DFT results

NbAl₃ (niobium trialuminide) (#139), (001) surface plane, outer planes as cut: Al2/AlNb/Al2/AlNb at depths of 0.0/2.2/4.3/6.5 Å, axes: 3.8 × 3.8 × 8.6 Å by rev-vdW-DF2 (remark: not checked against measurements) => specific surface energy (at mid-range chemical potentials) 1.9 J/m^2, specific surface energy (Al-poor limit) 2.2 J/m^2, specific surface energy (Al-rich limit) 1.7 J/m^2
freestanding anatase (I41/amd) TiO₂ (112) slab with 6 cation layers, with 3 HF taken up on each face per 29 Å² cell by HSE06 on r²SCAN+rVV10 geometries (remark: not checked against measurements) => specific surface energy (mean of both faces, relative to the crystal and free HF at 0 K) -0.9 J/m^2, energy of adsorption on the initially bare film, per HF (negative when energetically favoured) -1.099 eV
Mo (Im-3m), (3 2 -1) surface, unreconstructed, vicinal to (110) by RPBE on rescaled PBEsol geometries (remark: not checked against measurements) => specific surface energy 2.8 J/m^2
free-standing (100) slab of polar orthorhombic (Pca21) HfO₂ with 6 cation layers, polar axis c, with 4 H2O taken up on each face per 25 Å² cell by HSE06 on r²SCAN+rVV10 geometries (remark: the same calculation in r2SCAN+rVV10 missed its lab check) => specific surface energy (mean of both faces, relative to the crystal and free H2O at 0 K) -0.7 J/m^2, energy of adsorption on the initially bare film, per H₂O (negative when energetically favoured) -0.890 eV